DFT results

According to transition-state theory on r²SCAN+rVV10, MoO2Cl2 adsorbed on a full inhibitor layer of aniline (bound by aniline → C6H6N* + ½ H2; 3.4 per nm²), less one molecule per cell, on bare WC(0001) with W termination (in-plane cell area 0.88 nm²) (remark: not checked against measurements; the layer has a lower form; with estimated vibrations) has a Arrhenius activation energy of molecular desorption (400 °C) of 4.55 eV, a log10 of the prefactor of molecular desorption in s⁻¹ (400 °C) of 18.4, a log10 of the rate constant of molecular desorption in s⁻¹ (250 °C) of -25.5, a log10 of the rate constant of molecular desorption in s⁻¹ (400 °C) of -15.7 and a log10 of the rate constant of molecular desorption in s⁻¹ (550 °C) of -9.5. At the transition-state theory on HSE06-D3(BJ)//r²SCAN+rVV10 level, tricarbonyl(2,3-dimethylbutadiene)ruthenium adsorbed on amorphous Si2N2O with 1.7 NH2, 3.4 OH and 3.4 NH per nm² (1.18 nm² cell) (remark: not checked against measurements; one patch of a glass that a learned potential made; the slab has a lower form) shows a Arrhenius activation energy of molecular desorption (250 °C) of 0.77 eV, a log10 of the rate constant of molecular desorption in s⁻¹ (150 °C) of 9.5, a log10 of the rate constant of molecular desorption in s⁻¹ (250 °C) of 11.3 and a log10 of the rate constant of molecular desorption in s⁻¹ (350 °C) of 12.5. At the transition-state theory on r²SCAN+rVV10 level, bis(cyclopentadienyl)dimethylhafnium adsorbed on a full inhibitor layer of butanethiol (bound by BuSH → C4H9S* + ½ H2; 6.1 per nm²), less one molecule per cell, on clean (111) surface of copper (in-plane cell area 1.48 nm²) (remark: not checked against measurements; with estimated vibrations) shows a Arrhenius activation energy of molecular desorption (250 °C) of 0.52 eV, a log10 of the prefactor of molecular desorption in s⁻¹ (250 °C) of 17.8, a log10 of the rate constant of molecular desorption in s⁻¹ (150 °C) of 11.6 and a log10 of the rate constant of molecular desorption in s⁻¹ (250 °C) of 12.8. According to transition-state theory on optB88-vdW//r²SCAN+rVV10, tricarbonyl(trimethylenemethane)ruthenium adsorbed on Ru(0001), with a full layer of H in fcc hollows (1.01 nm² cell) (remark: not checked against measurements; another reaction may be faster) has a Arrhenius activation energy of molecular desorption (250 °C) of 0.46 eV, a log10 of the rate constant of molecular desorption in s⁻¹ (150 °C) of 11.3, a log10 of the rate constant of molecular desorption in s⁻¹ (250 °C) of 12.3 and a log10 of the rate constant of molecular desorption in s⁻¹ (350 °C) of 13.0.